Computed values

- amorphous ternary oxide containing gallium and zinc in a mole ratio of 1 to 1, O atom (bonded to 2 Ga and 1 Zn; 2.84 Å from the defect) at an O vacancy (charge +2; the missing O was bonded to 2 Ga and 1 Zn; nearest metals Zn at 2.7 Å, Ga at 2.7 Å, Ga at 3.1 Å, Zn at 3.7 Å and Ga at 3.8 Å): HSE06 on r2SCAN geometries (remark: such values missed their lab check; a learned potential made the glass) ¹⁷O NMR quadrupolar coupling parameter C_Q 5.21 MHz
- In-Ga-Zn oxide (amorphous, 2:2:1 metal atomic ratio), O atom (bonded to 2 In and 1 Ga; 3.60 Å from the defect) at interstitial H (charge -1; as a hydroxyl; nearest metals Ga at 2.3 Å, In at 2.6 Å, In at 2.7 Å, Ga at 2.7 Å and In at 2.9 Å): HSE06 on r2SCAN geometries (remark: such values missed their lab check; a learned potential made the glass; the structure isn't a minimum in HSE06; metals trap two of the electrons, and in HSE06 such forms are almost never as stable as charge +1; the sign means little, as η is near 1) ¹⁷O NMR quadrupolar coupling parameter C_Q 2.97 MHz
- a-InGaZnO4 at a low density of 5.53 g/cm³, O atom (bonded to 1 In, 1 Ga and 2 Zn; 2.99 Å from the defect) at interstitial H (charge -1; as H on metal; nearest metals Ga at 1.6 Å, Zn at 2.0 Å, Ga at 2.6 Å, Zn at 3.1 Å and In at 3.2 Å): r²SCAN (remark: such values missed their lab check; a learned potential made the glass; usually not the lowest form at this charge; the sign means little, as η is near 1) ¹⁷O NMR quadrupolar coupling parameter C_Q 3.34 MHz, η (EFG) 0.94
- amorphous ternary oxide containing indium and zinc in a mole ratio of 2 to 1, O atom (bonded to 2 In and 1 Zn at 1.89 to 2.09 Å), sample 2, generated by quenching, no defect introduced: LAK on r2SCAN geometries (remark: such values missed their lab check; a learned potential made the glass) ¹⁷O NMR quadrupolar coupling parameter C_Q 4.79 MHz
- amorphous In-Ga-Zn oxide (In:Ga:Zn = 1:2:1), O atom (bonded to 2 In, 1 Ga and 1 Zn at 1.84 to 2.47 Å), defect-free, quenched sample 3: LAK on r2SCAN geometries (remark: such values missed their lab check; a learned potential made the glass; the sign means little, as η is near 1) ¹⁷O NMR quadrupolar coupling parameter C_Q -2.73 MHz
- In-Ga-Zn oxide (amorphous, 2:1:3 metal atomic ratio), O atom (bonded to 1 In, 1 Ga and 1 Zn; 3.70 Å from the defect) at interstitial H (charge +1; as a hydroxyl; nearest metals Ga at 2.4 Å, In at 2.6 Å, In at 2.7 Å, In at 2.8 Å and In at 3.1 Å): LAK on r2SCAN geometries (remark: such values missed their lab check; a learned potential made the glass) ¹⁷O NMR quadrupolar coupling parameter C_Q 4.55 MHz
- amorphous ternary oxide containing indium and gallium in a mole ratio of 3 to 1, O atom (bonded to 3 In at 2.05 to 2.10 Å), sample 2, generated by quenching, no defect introduced: HSE06 on r2SCAN geometries (remark: such values missed their lab check; a learned potential made the glass) ¹⁷O NMR quadrupolar coupling parameter C_Q 5.60 MHz
- amorphous In-Ga-Zn oxide (In:Ga:Zn = 1:3:6), O atom (bonded to 1 In and 3 Zn; 3.27 Å from the defect) at an O vacancy holding one H (charge +1; as H on metal; the missing O was bonded to 1 In and 2 Zn; nearest metals Zn at 1.9 Å, In at 2.1 Å, Zn at 2.4 Å, Zn at 3.0 Å and Zn at 3.0 Å): HSE06 on r2SCAN geometries (remark: such values missed their lab check; a learned potential made the glass) ¹⁷O NMR quadrupolar coupling parameter C_Q 1.92 MHz
- amorphous ternary oxide containing indium and zinc in a mole ratio of 1 to 5, O atom (bonded to 4 Zn at 1.93 to 2.03 Å), sample 2, generated by quenching, no defect introduced: r2SCAN with semicore states (remark: such values missed their lab check; a learned potential made the glass) ¹⁷O NMR quadrupolar coupling parameter C_Q -2.13 MHz
- amorphous ternary oxide containing indium and gallium in a mole ratio of 1 to 1, O atom (bonded to 2 In and 2 Ga; 3.48 Å from the defect) at interstitial H (charge -1; as a hydroxyl; nearest metals Ga at 2.5 Å, In at 2.6 Å, Ga at 2.8 Å, In at 3.2 Å and In at 3.3 Å): r²SCAN (remark: such values missed their lab check; a learned potential made the glass; metals trap two of the electrons, and in HSE06 such forms are almost never as stable as charge +1) ¹⁷O NMR quadrupolar coupling parameter C_Q 1.97 MHz, η (EFG) 0.56
- amorphous In2O3, O atom (bonded to 3 In; 3.75 Å from the defect) at interstitial H (charge -1; as H on metal; nearest metals In at 1.9 Å, In at 2.0 Å, In at 2.8 Å, In at 2.8 Å and In at 3.1 Å): r²SCAN (remark: such values missed their lab check; a learned potential made the glass; usually not the lowest form at this charge; includes a lasting rearrangement of the glass) ¹⁷O NMR quadrupolar coupling parameter C_Q 5.36 MHz, η (EFG) 0.26
- non-crystalline Ga2O3, O atom (bonded to 3 Ga; 3.31 Å from the defect) at interstitial H (charge +1; as a hydroxyl; nearest metals Ga at 2.3 Å, Ga at 2.4 Å, Ga at 2.5 Å, Ga at 2.7 Å and Ga at 3.1 Å): LAK on r2SCAN geometries (remark: such values missed their lab check; a learned potential made the glass) ¹⁷O NMR quadrupolar coupling parameter C_Q 5.31 MHz
- In-Ga-Zn oxide (amorphous, 1:3:2 metal atomic ratio), O atom (of a hydroxyl; neighbours Zn at 1.99 Å (which has 5 O), Zn at 2.01 Å (4 O); H at 0.969 Å; 0.97 Å from the defect) at interstitial H (charge -1; as a hydroxyl; nearest metals Zn at 2.4 Å, Zn at 2.5 Å, Zn at 2.8 Å, In at 2.9 Å and Ga at 2.9 Å): r²SCAN (remark: such values missed their lab check; a learned potential made the glass; metals trap two of the electrons, and in HSE06 such forms are almost never as stable as charge +1) ¹⁷O NMR quadrupolar coupling parameter C_Q -6.49 MHz, η (EFG) 0.30
- In-Ga-Zn oxide (amorphous, 5:1:6 metal atomic ratio), O atom (bonded to 2 In, 1 Ga and 1 Zn; 2.56 Å from the defect) at an O vacancy holding one H (charge +1; as H on metal; the missing O was bonded to 1 In, 1 Ga and 2 Zn; nearest metals Ga at 1.8 Å, Zn at 2.0 Å, In at 2.1 Å, Zn at 2.7 Å and Zn at 3.0 Å): r²SCAN (remark: such values missed their lab check; a learned potential made the glass) ¹⁷O NMR quadrupolar coupling parameter C_Q -1.96 MHz, η (EFG) 0.77
- In-Ga-Zn oxide (amorphous, 10:1:1 metal atomic ratio), O atom (bonded to 3 In; 2.69 Å from the defect) at an O vacancy (charge 0; the missing O was bonded to 3 In; nearest metals In at 1.4 Å, In at 2.1 Å, In at 2.2 Å, In at 3.2 Å and In at 3.6 Å): r²SCAN (remark: such values missed their lab check; a learned potential made the glass) ¹⁷O NMR quadrupolar coupling parameter C_Q 4.62 MHz, η (EFG) 0.42
- In-Ga-Zn oxide (amorphous, 3:2:1 metal atomic ratio), O atom (neighbours Ga at 1.83 Å (which has 4 O), Ga at 1.85 Å (4 O), Ga at 1.95 Å (5 O); 2.42 Å from the defect) at an O vacancy holding one H (charge +1; as H on metal; the missing O was bonded to 2 In and 2 Ga; nearest metals In at 2.0 Å, Ga at 2.3 Å, In at 2.3 Å, Ga at 2.4 Å and In at 2.9 Å): r²SCAN (remark: such values missed their lab check; a learned potential made the glass) ¹⁷O NMR quadrupolar coupling parameter C_Q 5.61 MHz, η (EFG) 0.41
- amorphous ternary oxide containing gallium and zinc in a mole ratio of 1 to 5, O atom (bonded to 1 Ga and 2 Zn at 1.83 to 1.98 Å) (the higher in coupling of 2 such), sample 2, generated by quenching, no defect introduced: r²SCAN (remark: such values missed their lab check; a learned potential made the glass) ¹⁷O NMR quadrupolar coupling parameter C_Q 4.03 MHz, η (EFG) 0.84
- In-Ga-Zn oxide (amorphous, 2:3:1 metal atomic ratio), O atom (bonded to 2 In, 1 Ga and 1 Zn; 3.88 Å from the defect) at interstitial H (charge -1; as a hydroxyl; nearest metals Ga at 2.5 Å, Ga at 2.7 Å, In at 2.8 Å, In at 3.0 Å and Ga at 3.2 Å): HSE06 on r2SCAN geometries (remark: such values missed their lab check; a learned potential made the glass; it may ionize in a larger cell; metals trap two of the electrons, and in HSE06 such forms are almost never as stable as charge +1) ¹⁷O NMR quadrupolar coupling parameter C_Q -3.36 MHz
- In-Ga-Zn oxide (amorphous, 4:1:1 metal atomic ratio), O atom (bonded to 3 In and 1 Zn at 2.00 to 2.41 Å), sample 3, generated by quenching, no defect introduced: LAK on r2SCAN geometries (remark: such values missed their lab check; a learned potential made the glass) ¹⁷O NMR quadrupolar coupling parameter C_Q -0.80 MHz
- amorphous In-Ga-Zn oxide (In:Ga:Zn = 5:1:3), O atom (bonded to 4 In at 2.15 to 2.35 Å), defect-free, quenched sample 1: r2SCAN with semicore states (remark: such values missed their lab check; a learned potential made the glass) ¹⁷O NMR quadrupolar coupling parameter C_Q 2.39 MHz
- amorphous In-Ga-Zn oxide (In:Ga:Zn = 3:1:2), O atom (bonded to 2 In and 1 Ga; 2.96 Å from the defect) at an O vacancy holding two H (charge +2; as one H on metal and a hydroxyl; the missing O was bonded to 4 In; nearest metals In at 2.0 Å, In at 2.2 Å, In at 2.3 Å, In at 2.5 Å and Ga at 3.5 Å): LAK on r2SCAN geometries (remark: such values missed their lab check; a learned potential made the glass; includes a lasting rearrangement of the glass) ¹⁷O NMR quadrupolar coupling parameter C_Q 4.09 MHz
- In-Ga-Zn oxide (amorphous, 2:1:2 metal atomic ratio), O atom (bonded to 4 In; 3.21 Å from the defect) at interstitial H (charge +1; as a hydroxyl; nearest metals Zn at 2.5 Å, Zn at 2.5 Å, Zn at 2.5 Å, In at 2.6 Å and In at 2.7 Å): LAK on r2SCAN geometries (remark: such values missed their lab check; a learned potential made the glass; the structure isn't a minimum in HSE06) ¹⁷O NMR quadrupolar coupling parameter C_Q -2.53 MHz
- In-Ga-Zn oxide (amorphous, 4:2:3 metal atomic ratio), O atom (bonded to 3 In at 2.03 to 2.18 Å), sample 6, generated by quenching, no defect introduced: LAK on r2SCAN geometries (remark: such values missed their lab check; a learned potential made the glass) ¹⁷O NMR quadrupolar coupling parameter C_Q 4.67 MHz
- amorphous In-Ga-Zn oxide (In:Ga:Zn = 1:1:2), O atom (bonded to 1 In and 3 Zn; 3.79 Å from the defect) at an O vacancy holding one H (charge +1; as H on metal; the missing O was bonded to 1 In, 1 Ga and 2 Zn; nearest metals Zn at 1.9 Å, Ga at 1.9 Å, In at 2.2 Å, Zn at 2.4 Å and In at 3.4 Å): LAK on r2SCAN geometries (remark: such values missed their lab check; a learned potential made the glass; the sign means little, as η is near 1) ¹⁷O NMR quadrupolar coupling parameter C_Q -2.54 MHz